- oxidation of the Zn–Te bond in the ZnTe cluster model Zn(OH)(H$_{2}$O)$_{2}$-TeH by Br$_{2}$ in aqueous solution, 3 more waters included explicitly, 1 mol dm⁻³ etchant, oxidation proceeds stepwise: r2SCAN-D4/SMD//B3LYP-D4 (remark: this method missed its lab check; the metal has fewer neighbors than in many solids, so may react far more easily than its film; the metal may hold too few waters; ωB97M-V's barriers on metals are below measured ones) Δ‡G at 25 °C (greatest increase from the reactants or any preceding local minimum) 17.7 kJ mol⁻¹, per-bond log10 TST rate (rate in s⁻¹) for 1 M etchant at T = 25 °C 9.7
- Si–O bond cleavage in Si(OH)$_{3}$-OGa(OH)$_{2}$(H$_{2}$O) (gallium silicate cluster model) by HF$_{2}$⁻ in aqueous solution, associative pathway, 3 additional explicit waters, etchant concentration 1 mol/L: ωB97M-V/SMD//B3LYP-D4 (remark: this method missed its lab check; the metal has fewer neighbors than in many solids, so may react far more easily than its film; the metal may hold too few waters; forms with a further bridge, which can be much lower, were left out) Δ‡G at 25 °C (greatest increase from the reactants or any preceding local minimum) 44.4 kJ mol⁻¹, per-bond log10 TST rate (rate in s⁻¹) for 1 M etchant at T = 25 °C 5.0
- reaction of H$_{3}$PO$_{4}$ with Sc(OH)F(H$_{2}$O)–OSc(OH)$_{2}$(H$_{2}$O) (model compound for Sc$_{2}$O$_{3}$) that cleaves the Sc–O linkage in aqueous solution, +3 explicit H₂O, c(etchant) = 1 mol/L, metal first coordinates the entering group, alternative to the most favorable path found: ωB97M-V/C-PCM//B3LYP-D4 (remark: this method missed its lab check; the metal has fewer neighbors than in many solids, so may react far more easily than its film; the metal may hold too few waters; ωB97M-V's barriers on metals are below measured ones; forms with a further bridge, which can be much lower, were left out) Δ‡G at 25 °C (greatest increase from the reactants or any preceding local minimum) 62.5 kJ mol⁻¹
- In-O bond breaking by H$_{2}$O$_{2}$(aq), without O-O scission, in In$_{2}$O$_{3}$ modeled as an InCl$_{2}$(H$_{2}$O)-OIn(OH)$_{2}$(H$_{2}$O) cluster, explicit solvation by 3 further H2O, 1 mol dm⁻³ etchant, mechanism in which the metal first coordinates the new ligand: LC-ωPBE-D3(BJ)/SMD//B3LYP-D4 (remark: this method missed its lab check; the metal has fewer neighbors than in many solids, so may react far more easily than its film; the metal may hold too few waters; ωB97M-V's barriers on metals are below measured ones; forms with a further bridge, which can be much lower, were left out) Δ‡G at 25 °C (greatest increase from the reactants or any preceding local minimum) 35.9 kJ mol⁻¹, per-bond log10 TST rate (rate in s⁻¹) for 1 M etchant at T = 25 °C 6.5
- the aqueous oxidation of the In-P bond of In(OH)2(H2O)-PH2 (a cluster model of InP) by H2O2, 1 further explicit water, etchant at 1 mol/L, multistep oxidation: LC-ωPBE-D3(BJ)/SMD//B3LYP-D4 (remark: this method missed its lab check; the metal has fewer neighbors than in many solids, so may react far more easily than its film; the metal may hold too few waters; ωB97M-V's barriers on metals are below measured ones) Δ‡G at 25 °C (greatest increase from the reactants or any preceding local minimum) 141.9 kJ mol⁻¹, per-bond log10 TST rate (rate in s⁻¹) for 1 M etchant at T = 25 °C -12.1
- the aqueous cleavage of the Al-N bond of Al(NH2)2(NH3)-NHAl(NH2)2(NH3) (a cluster model of AlN) by F⁻, 3 further explicit waters, etchant at 1 mol/L, a path on which the metal first binds the new group: ωB97M-V/SMD//B3LYP-D4 (remark: this method missed its lab check; the metal has fewer neighbors than in many solids, so may react far more easily than its film; the metal may hold too few waters; ωB97M-V's barriers on metals are below measured ones; forms with a further bridge, which can be much lower, were left out) Δ‡G at 25 °C (greatest increase from the reactants or any preceding local minimum) 63.2 kJ mol⁻¹, per-bond log10 TST rate (rate in s⁻¹) for 1 M etchant at T = 25 °C 1.7
- the aqueous cleavage of the Si-C bond of Si(OSiH3)(OH)2-CH3 (a cluster model of a low-k organosilicate) by OH⁻ with N(CH3)4⁺, 3 further explicit waters, etchant at 1 mol/L, its parts already together, associative path: PBE0-D3(BJ)/SMD//B3LYP-D4 (remark: this method missed its lab check; B3LYP-D4 and ωB97M-V disagree, so the saddle may be misplaced) Δ‡G at 25 °C (greatest increase from the reactants or any preceding local minimum) 136.2 kJ mol⁻¹, log10(k$_{Eyring}$/s⁻¹) per bond at 25 °C with 1 mol/L pre-associated etchant -11.1
- Si–N bond cleavage by HF together with H$_{3}$O⁺ in the silicon nitride cluster model Si(NHSiH$_{3}$)(OH)$_{2}$-NHSiH$_{3}$ in aqueous solution, 3 extra explicit H2O, [preassociated etchant] = 1 M, associative alternative to the lowest-energy path found: r2SCAN-D4/SMD//B3LYP-D4 (remark: this method missed its lab check; rough, as a constrained structure stands in for a saddle; ωB97M-V's Si-N barriers are far below those from measured etch rates) Δ‡G at 25 °C (greatest increase from the reactants or any preceding local minimum) 31.4 kJ mol⁻¹
- Si–Si bond rupture in aqueous medium with HF as the etching species (silicon represented by the cluster SiF$_{3}$–SiH$_{2}$OH), associative pathway, 3 additional explicit waters, etchant concentration 1 mol/L: LC-ωPBE-D3(BJ)/SMD//B3LYP-D4 (remark: this method missed its lab check) overall free-energy barrier ΔG‡ (25 °C, largest climb from the reactants or any earlier minimum, even an off-pathway one) 105.9 kJ mol⁻¹, per-bond log10 TST rate (rate in s⁻¹) for 1 M etchant at T = 25 °C -5.8
- SiH(SiH$_{3}$)(OH)-SiH$_{3}$ + ClO⁻ reaction in water (Si–Si bond oxidation, silicon cluster model), 1 M etchant, 3 extra explicit solvent waters, competing path to the lowest found, oxidation in multiple steps: ωB97M-V/C-PCM//B3LYP-D4 (remark: this method missed its lab check; only the oxidant's O transfer was searched, and its Cl transfer may be much faster) Δ‡G at 25 °C (greatest increase from the reactants or any preceding local minimum) 37.8 kJ mol⁻¹
- aqueous cleavage of the Ge-Ge bond of Ge(OGeH3)(GeH3)2-GeH3 (a cluster model of germanium under its native oxide) by water, in neat water with 3 additional explicit waters, associative route: ωB97M-V/C-PCM//B3LYP-D4 (remark: this method missed its lab check; ωB97M-V's barriers for Ge and SiGe are far above those from measured etch rates) Δ‡G at 25 °C (greatest increase from the reactants or any preceding local minimum) 152.8 kJ mol⁻¹, log10 k (Eyring, per bond, k in s⁻¹, 25 °C, pure water) -14.0
- Sc-O bond breaking by H$_{2}$O$_{2}$(aq), without O-O scission, in Sc$_{2}$O$_{3}$ modeled as a ScF$_{2}$(H$_{2}$O)-OSc(OH)$_{2}$(H$_{2}$O) cluster, +3 explicit H₂O, c(etchant) = 1 mol/L, metal first coordinates the entering group, alternative to the most favorable path found: PBE0-D3(BJ)/SMD//B3LYP-D4 (remark: this method missed its lab check; the metal has fewer neighbors than in many solids, so may react far more easily than its film; the metal may hold too few waters; ωB97M-V's barriers on metals are below measured ones; forms with a further bridge, which can be much lower, were left out) Δ‡G at 25 °C (greatest increase from the reactants or any preceding local minimum) 47.3 kJ mol⁻¹
- the aqueous cleavage of the Si-C bond of Si(OH)3-CH3 (a cluster model of a low-k organosilicate) by HF2⁻, 4 further explicit waters, etchant at 1 mol/L, associative path: LC-ωPBE-D3(BJ)/SMD//B3LYP-D4 (remark: this method missed its lab check) Δ‡G at 25 °C (greatest increase from the reactants or any preceding local minimum) 163.3 kJ mol⁻¹, per-bond log10 TST rate (rate in s⁻¹) for 1 M etchant at T = 25 °C -15.8
- aqueous-phase oxidation of the Ge-Ge bond of GeH(OH)$_{2}$-GeH$_{3}$ (Ge cluster model) by H$_{2}$O$_{2}$ + NH$_{3}$, 3 extra explicit H2O, preassociated etchant at 1 mol/L, multistep oxidation: r2SCAN-D4/SMD//B3LYP-D4 (remark: this method missed its lab check; ωB97M-V's barriers for Ge and SiGe are far above those from measured etch rates) Δ‡G at 25 °C (greatest increase from the reactants or any preceding local minimum) 55.4 kJ mol⁻¹, log10(k$_{Eyring}$/s⁻¹) per bond at 25 °C with 1 mol/L pre-associated etchant 3.1
- Mo–O bond scission in MoO$_{2}$(OH)-OMoO$_{2}$OH, a molecular model of MoO$_{3}$, via acidic hydrolysis with H$_{3}$O⁺ in water, 1 additional explicit water molecule(s), etchant 1 mol/L, hydrolysis pathway: LC-ωPBE-D3(BJ)/SMD//B3LYP-D4 (remark: this method missed its lab check; rough, as its top isn't a saddle; the metal has fewer neighbors than in many solids, so may react far more easily than its film; the metal may hold too few waters; with so few waters the barrier may be far off; ωB97M-V's barriers on metals are below measured ones; forms with a further bridge, which can be much lower, were left out) Δ‡G at 25 °C (greatest increase from the reactants or any preceding local minimum) 53.5 kJ mol⁻¹, per-bond log10 TST rate (rate in s⁻¹) for 1 M etchant at T = 25 °C 3.4
- oxidation of the Si–H bond in the silicon cluster model Si(SiH$_{3}$)$_{3}$–H by HO$_{2}$⁻ in aqueous solution, etchant 1 mol dm⁻³, 1 additional explicit solvent water, stepwise oxidation: PBE0-D3(BJ)/SMD//B3LYP-D4 (remark: this method missed its lab check; with so few waters the barrier may be far off) Δ‡G at 25 °C (greatest increase from the reactants or any preceding local minimum) 68.4 kJ mol⁻¹, per-bond log10 TST rate (rate in s⁻¹) for 1 M etchant at T = 25 °C 0.8
- aqueous cleavage of the Si-O bond of Si(CH$_{2}$NH$_{2}$)(OH)$_{2}$-OSiH$_{3}$ (a cluster model of a low-k film or a silane's monolayer) by HF with H$_{3}$O⁺, with 3 extra water molecules treated explicitly, 1 mol L⁻¹ preassembled etchant, via an associative pathway: ωB97M-V/SMD//B3LYP-D4 (remark: this method missed its lab check) Δ‡G at 25 °C (greatest increase from the reactants or any preceding local minimum) 26.4 kJ mol⁻¹, log10(k$_{Eyring}$/s⁻¹) per bond at 25 °C with 1 mol/L pre-associated etchant 8.2
- NH$_{3}$-assisted hydrolysis of the Si-H bond in SiH(GeH$_{3}$)$_{2}$-H, a SiGe cluster model, in water, extra explicit waters: 3, etchant: 1 M, mechanism: associative, path: alternative to the lowest found: ωB97M-V/SMD//B3LYP-D4 (remark: this method missed its lab check) Δ‡G at 25 °C (greatest increase from the reactants or any preceding local minimum) 106.4 kJ mol⁻¹
- reaction of H$_{3}$O⁺(aq) with the low-k SiOCH model cluster Si(CH$_{3}$)(OH)$_{2}$-OSiH$_{3}$ that hydrolyzes the Si–O bond, associative pathway, 6 additional explicit waters, etchant concentration 1 mol/L: ωB97M-V/C-PCM//B3LYP-D4 (remark: this method missed its lab check; probably too high, as the hydronium must stay beside the bond) Δ‡G at 25 °C (greatest increase from the reactants or any preceding local minimum) 74.6 kJ mol⁻¹, per-bond log10 TST rate (rate in s⁻¹) for 1 M etchant at T = 25 °C -0.3
- the aqueous cleavage of the Si-O bond of Si(CH3)2(OH)-OSiH3 (a cluster model of a low-k organosilicate) by two HF, 3 further explicit waters, etchant at 1 mol/L, its parts already together, an alternative to the lowest path found, direct path with no adduct: LC-ωPBE-D3(BJ)/SMD//B3LYP-D4 (remark: this method missed its lab check) Δ‡G at 25 °C (greatest increase from the reactants or any preceding local minimum) 81.7 kJ mol⁻¹
- the aqueous oxidation of the Si-Si bond of SiH(SiH3)F-SiH3 (a cluster model of silicon) by H2O2 with HCl, 3 further explicit waters, etchant at 1 mol/L, its parts already together, an alternative to the lowest path found, one-step oxidation: r2SCAN-D4/SMD//B3LYP-D4 (remark: this method missed its lab check) Δ‡G at 25 °C (greatest increase from the reactants or any preceding local minimum) 62.7 kJ mol⁻¹
- the aqueous cleavage of the Si-N bond of SiF3-N(CH3)2 (a cluster model of SiCN) by water, 3 further explicit waters, in pure water, associative path: PBE0-D3(BJ)/SMD//B3LYP-D4 (remark: this method missed its lab check; ωB97M-V's Si-N barriers are far below those from measured etch rates) Δ‡G at 25 °C (greatest increase from the reactants or any preceding local minimum) 45.9 kJ mol⁻¹, log10 k (Eyring, per bond, k in s⁻¹, 25 °C, pure water) 4.8
- the aqueous oxidation of the Si-H bond of Si(CH3)3-H (a cluster model of hydrogen-rich SiC or SiCO) by peracetic acid, 3 further explicit waters, etchant at 1 mol/L, one-step oxidation: LC-ωPBE-D3(BJ)/SMD//B3LYP-D4 (remark: this method missed its lab check; B3LYP-D4 and ωB97M-V disagree, so the saddle may be misplaced) Δ‡G at 25 °C (greatest increase from the reactants or any preceding local minimum) 146.7 kJ mol⁻¹, per-bond log10 TST rate (rate in s⁻¹) for 1 M etchant at T = 25 °C -12.9
- the aqueous cleavage of the Si-N bond of SiF3-NHSiH3 (a cluster model of silicon nitride) by water, 6 further explicit waters, in pure water, an alternative to the lowest path found, associative path: LC-ωPBE-D3(BJ)/SMD//B3LYP-D4 (remark: this method missed its lab check; rough, as a constrained structure stands in for a saddle; ωB97M-V's Si-N barriers are far below those from measured etch rates) Δ‡G at 25 °C (greatest increase from the reactants or any preceding local minimum) 29.2 kJ mol⁻¹